formula & space group & functional & excess enthalpy over a mechanical mixture of Fddd La$_{2}$Te$_{3}$ and Fddd La$_{2}$S$_{3}$ [meV atom⁻¹] \\
\hline
La$_{2}$TeS$_{2}$ & Fddd, #70 & PBEsol & -15.66 \\